Computed values

tetragonal NiCuAl4 (1 0 1) surface [P4/mmm], no spin; r²SCAN; electron work function: 4.22 eV